Calculated properties

rev-vdW-DF2 predicts that the band of the bend of GeH bonded to Cl and two Si (the lower in wavenumber of 2 such; one mode per cell) at the reacting site before the step Cl* + H* → HCl(g) (with one atom from each of two neighbouring top atoms that aren't dimerised (GeH-Cl and GeH-H); each site atom also has an outer H) on otherwise H-covered Si(001)-2×1 (2.4 nm² cell) has an ω_harm of 565 1/cm.